Computed values

| Compound | Symmetry | System | Method | Frequency ω at which the normalized cumulative κ<sub>L</sub> reaches 50% [1/cm] | Frequency ω at which the normalized cumulative κ<sub>L</sub> reaches 90% [1/cm] |
|---|---|---|---|---|---|
| Al2 Ti1 | Cmmm, No. 65 | calculated at 300 K | r2SCAN meta-GGA | 176 | 275 |
| Cr5 Se8 Zn1 | F-43m, No. 216 | calculated at 300 K | r2SCAN meta-GGA | 42 | 96 |
| dilithium peroxide | P-6m2, No. 187 | calculated at 300 K | r2SCAN meta-GGA | 158 | 319 |
| samarium oxide bromide | P4/nmm, No. 129 | calculated at 600 K | r2SCAN+rVV10 | 69 | 423 |
| pseudolyonsite (copper(II) orthovanadate) | - | calculated at 300 K | r2SCAN meta-GGA | 61 | 163 |
| Be1 Hg1 S2 | I-42d, No. 122 | calculated at 600 K | r2SCAN meta-GGA | 45 | 221 |
| O6 Ti2 V1 | Pnnm, No. 58 | calculated at 300 K | r2SCAN+U | 72 | 246 |
| Mg1 Mn3 O7 | R-3, No. 148 | calculated at 300 K | r2SCAN+U | 89 | 170 |
| trinickel carbide | R-3c, No. 167 | calculated at 300 K | r2SCAN meta-GGA | 98 | 237 |
| As4 Ge1 Si1 Zn2 | I-4, No. 82 | calculated at 300 K | r2SCAN meta-GGA | 48 | 103 |
| Ca3 Se4 Sn1 | P4/mmm, No. 123 | calculated at 300 K | r2SCAN+rVV10 | 84 | 136 |
| Al1 Cr3 S8 Zn2 | R-3m, No. 166 | calculated at 300 K | r2SCAN meta-GGA | 57 | 152 |
| 6H-SiC | P63mc | at 600 K | r2SCAN meta-GGA | 199 | 396 |
| manganese disulfate | C2/m, No. 12 | calculated at 300 K | r2SCAN+U+rVV10 | 78 | 341 |
| Ba4PtTi2O10 | Cmce | at 300 K | r2SCAN meta-GGA | 49 | 346 |
| Ba2 Ir1 O4 | I4<sub>1</sub>/acd, No. 142 | calculated at 300 K | r2SCAN meta-GGA | 61 | 240 |
| Ga1 O6 Sb1 Zn2 | R3, No. 146 | calculated at 300 K | r2SCAN meta-GGA | 64 | 193 |
| Al1 B2 Fe2 | Cmmm, No. 65 | calculated at 600 K | r2SCAN meta-GGA | 161 | 264 |
| Cu<sub>3</sub>(CO<sub>3</sub>)<sub>2</sub>(OH)<sub>2</sub> | P2<sub>1</sub>/c, No. 14 | calculated at 300 K | r2SCAN meta-GGA | 48 | 123 |
| WSeS | P-3m1 | at 300 K | r2SCAN+rVV10 | 76 | 117 |
| Cr4 In1 Mg1 Se8 | F-43m, No. 216 | calculated at 600 K | r2SCAN meta-GGA | 43 | 96 |
| L12 Pd<sub>3</sub>Sn | Pm-3m, No. 221 | calculated at 300 K | r2SCAN meta-GGA | 75 | 140 |
| Mg2Si5N8 | Cc | at 300 K | r2SCAN meta-GGA | 76 | 290 |
| nickel(IV) oxide | P6<sub>3</sub>mc, No. 186 | calculated at 300 K | r2SCAN+U+rVV10 | 165 | 318 |
| As1 In3 Te3 | Cm, No. 8 | calculated at 300 K | r2SCAN+rVV10 | 35 | 60 |
| Mg30NiVO32 | P4/mmm | at 300 K | r2SCAN+U | 72 | 315 |
| alpha-quartz-type gallium(III) arsenate | - | calculated at 600 K | r2SCAN meta-GGA | 45 | 126 |
| Mn1 O8 Sn2 Sr2 | C2/m, No. 12 | calculated at 600 K | r2SCAN+U | 58 | 143 |
| CuSeO4 | P21/m | at 600 K | r2SCAN meta-GGA | 65 | 272 |
| CuCoPdO4 | Imma | at 300 K | r2SCAN+U | 67 | 220 |
| Mg3CdTe4 | P-43m | at 300 K | r2SCAN+rVV10 | 26 | 67 |
| magnesium boronitride | P6<sub>3</sub>/m, No. 176 | calculated at 600 K | r2SCAN meta-GGA | 109 | 289 |